DFT results

HfPd6Ge in Cmmm by DFT (r2SCAN) -> resistivity times mean free path along worst axis 35.1 ×10⁻¹⁶ Ω m²
Ru2ZnGe in Fm-3m by DFT (r2SCAN) -> theoretical band gap 0.00 eV
NiRhCu3 in Cc, #9 by DFT (r2SCAN) -> volume 11.8 Å³ per atom
NaCuSnO3 in Pnma, #62 by DFT (r2SCAN) -> electrons per atom (filled shells, Cu 3d) 9.6, band centre from the valence band top (filled shells, Cu 3d) -1.46 eV, electrons per atom (filled shells, Sn 5s) 0.7, band centre from the valence band top (filled shells, Sn 5s) -8.06 eV, electrons per atom (filled shells, Sn 5p) 0.9, band centre from the valence band top (filled shells, Sn 5p) -5.51 eV